| Crystal | Space group | Case | Theory | Remark | Result |
|---|---|---|---|---|---|
| orthorhombic HgZnSSe | No. 17 | - | hybrid DFT (HSE06) | - | volume 24.4 Å³ per atom |
| La2Pd6B | P-3m1 | - | DFT (r2SCAN) | - | density of states within about 0.2 eV of the Fermi level 0.262 states/eV per atom |
| Mg3Pt2Au | P4/mmm | - | rMS-RPBEl | - | density of states within about 0.4 eV of the Fermi level 0.252 states/eV per atom |
| tetragonal YScSb | No. 129 | (100) facet, film 10.7 angstroms in thickness | DFT (LDA) | - | density of states within about 0.2 eV of the Fermi level 1.221 states/eV per atom |
| tetragonal Mg$_6$VFeO$_8$ | No. 123 | neutral vanadium-on-Mg antisite (site 3 of 3), periodic cell with 32 atoms | rMS-RPBEl | doubtful: the cells may differ in a second way, such as a distortion that only some of them made, so their differences needn't come from the stated change | density of states within about 0.4 eV of the Fermi level 0.210 states/eV per atom; spin polarisation near the Fermi level 25.46 % |
| orthorhombic InAlS$_2$ | No. 46 | (010) facet, film 13.5 angstroms in thickness | HISS | - | ionization energy 5.39 eV |
| monoclinic Pd$_3$PtGe$_2$ | No. 15 | (001) facet, film 5.7 angstroms in thickness | hybrid DFT (HSE06) | doubtful: it includes the strain energy of another functional's geometry | surface energy 1.31 J/m² |
| monoclinic La$_4$PtSeS$_2$ | No. 10 | neutral missing S atom (site 2 of 2), periodic cell with 32 atoms | r2SCAN+D3(BJ)+SOC | - | density of states within about 0.4 eV of the Fermi level 0.733 states/eV per atom |
| perovskite YGaO$_3$ | - | Ba atom occupying an Y lattice site, on 1 of 8 sublattice sites | MACE-MPA-0 (machine-learned potential) | - | substitution energy 4.33 eV |
| Sc$_2$Pt$_2$Ga | - | (100) surface slab, film thickness ~8 Å, plane indexed on the ordered lattice, Sn replacing the outermost Ga atoms | optB88-vdW | - | density of states within about 0.2 eV of the Fermi level 0.594 states/eV per atom |
| orthorhombic Zr$_2$Co$_2$Sn | No. 65 | (110) facet, film 7.4 angstroms in thickness | DFT (PBEsol) | - | surface energy 1.92 J/m² |
| tetragonal Y$_5$RuAg$_4$ | No. 123 | - | MACE-MPA-0 (machine-learned potential) | without LO-TO splitting | highest zone-center phonon 170 cm⁻¹ |
| monoclinic Ba$_2$Mg$_6$In | No. 12 | - | DFT (r2SCAN) | - | shortest distance between two atoms 2.904 Å |
| tetragonal Pd$_3$Au$_4$Bi | No. 139 | Pt atom occupying a Pd lattice site (next to 8 Au and 4 Pd), on 1 of 15 sublattice sites | MACE-MPA-0 (machine-learned potential) | - | substitution energy 0.32 eV |
| tetragonal NaBeP | No. 129 | (100) facet, film 13.1 angstroms in thickness | hybrid DFT (HSE06) | - | surface energy 0.59 J/m² |
| monoclinic Ti$_6$CN$_3$ | No. 11 | (100) facet, film 8.0 angstroms in thickness | DFT (PBEsol) | - | work function 3.28 eV |
| tetragonal In$_3$Ga$_3$Al$_2$P$_8$ | No. 81 | neutral P-on-Ga antisite (site 2 of 2), periodic cell with 32 atoms | r2SCAN+D3(BJ) | doubtful | net spin moment of the cell 0.222 μB; largest spin moment on one atom 0.033 μB |
| rhombohedral Rb$_5$AgAs$_2$ | No. 166 | - | hybrid DFT (HSE06) | - | calculated smallest direct gap 1.298 eV; hole mass (harmonic mean over directions) 1.220 m_e |
| trigonal TaVN | No. 156 | Nb atom occupying a Ta lattice site, on 1 of 9 sublattice sites | DFT (r2SCAN) | - | density of states within about 0.4 eV of the Fermi level 0.524 states/eV per atom |
| Hf$_2$Ti$_2$VSe$_{10}$ | - | 2D sheet | rMS-RPBEl | - | work function 5.33 eV |
| D88 Zr$_5$Si$_3$ | - | Li atom occupying a Si lattice site, on 1 of 12 sublattice sites | DFT (r2SCAN) | - | lattice constant a 8.000 Å; lattice constant c 5.593 Å; mean distance from the doped site to its 11 nearest neighbours 2.953 Å; change in volume per atom 0.453 % |
| rhombohedral La$_8$PtAs$_3$Te$_4$ | No. 166 | Br atom occupying a Te lattice site (site 1 of 2), on 1 of 8 sublattice sites | BEEF-vdW | - | density of states within about 0.4 eV of the Fermi level 0.715 states/eV per atom |
| tetragonal Y$_3$RuNi$_2$ | No. 123 | (101) facet, film 12.7 angstroms in thickness | SOGGA | doubtful: it includes the strain energy of another functional's geometry | surface energy 1.84 J/m² |
| monoclinic Hf$_3$Zr$_2$S$_2$Se$_8$ | No. 8 | 2D sheet, 2 ML | HSE06+D3(BJ) | - | calculated smallest direct gap 1.324 eV; hole mass (harmonic mean over directions) 0.208 m_e |